Simulation summary

DFT (r2SCAN) run on scheelite-type lutetium vanadate, Pb on the vanadium site, on 1 of 4 sublattice sites finished: total magnetization of the cell = 1 Bohr magnetons, largest on-site spin moment = 0.188 Bohr magnetons
DFT (r2SCAN) run on Mg4CdZnO6 (C2/m), neutral Zn vacancy, 48-atom cell finished: total magnetization of the cell = 2 Bohr magnetons, largest on-site spin moment = 0.177 Bohr magnetons
EV93 run on B2MnO6Sr (R-3), N on the O site, on 1 of 24 sublattice sites finished: total magnetization of the cell = 11 Bohr magnetons, largest on-site spin moment = 2.823 Bohr magnetons
HSEsol run on Ti2CrIr (P4/mmm), Mn substituting for Cr, 25% Mn (remark: doubtful) finished: total magnetization of the cell = 2.608 Bohr magnetons, largest on-site spin moment = 2.017 Bohr magnetons
BLYP run on wolframite-type magnesium molybdate, P on the O site (next to 1 Mg and 2 Mo), 6.25% P doping finished: total magnetization of the cell = 1 Bohr magnetons, largest on-site spin moment = 0.650 Bohr magnetons
DFT (PBEsol) run on KFeCr2O8 (C2/m), neutral Fe-on-Cr antisite, 36-atom cell (remark: not the ground state; doubtful: the moment doesn't fit the electron count, so bands are partly filled on this k-mesh) finished: total magnetization of the cell = 16.78 Bohr magnetons, largest on-site spin moment = 3.647 Bohr magnetons
DFT (r2SCAN) run on Cd3Cl3P (Pm), Li on the Cd site (site 2 of 3), on 1 of 12 sublattice sites (remark: doubtful) finished: total magnetization of the cell = 0.333 Bohr magnetons, largest on-site spin moment = 0.082 Bohr magnetons
DFT (r2SCAN) run on gallium aluminum antimonide (Ga3AlSb4) (C222_1), neutral Ga-on-Sb antisite (next to 2 Al and 2 Ga), 32-atom simulation cell (remark: doubtful: the moment doesn't fit the electron count, so bands are partly filled on this k-mesh) finished: total magnetization of the cell = 0.889 Bohr magnetons, largest on-site spin moment = 0.111 Bohr magnetons
BEEF-vdW run on F7HK2Ti (P2_1/m), vanadium on the Ti site, on 1 of 4 sublattice sites finished: total magnetization of the cell = 1 Bohr magnetons, largest on-site spin moment = 0.936 Bohr magnetons
PBEsol+D3 run on Cd10SSe5Te4 (P1), As on the Te site (site 1 of 4), on 1 of 8 sublattice sites (remark: doubtful: the moment doesn't fit the electron count, so bands are partly filled on this k-mesh) finished: total magnetization of the cell = 0.555 Bohr magnetons, largest on-site spin moment = 0.195 Bohr magnetons
r2SCAN+rVV10 run on antiferrodistortive strontium titanium trioxide, W on the Sr site, on 1 of 8 sublattice sites finished: total magnetization of the cell = 3.986 Bohr magnetons
hybrid DFT (HSE06) run on Hg2STe2Zn (P3m1), Li on the Hg site (next to 4 Te), on 1 of 8 sublattice sites (remark: doubtful: the k-mesh, or the interpolation on it, may be too coarse) finished: total magnetization of the cell = 0.000 Bohr magnetons, largest on-site spin moment = 0.000 Bohr magnetons